First-principles data

When randomly placed W atoms on Al sites in Al [Fm-3m] (2.9 per 100 lattice sites) is calculated with PBEsol, the d_min(W–W) is 2.72 angstrom, the shortest W–Al distance is 2.68 angstrom and the d_min(Al–Al) is 2.67 angstrom.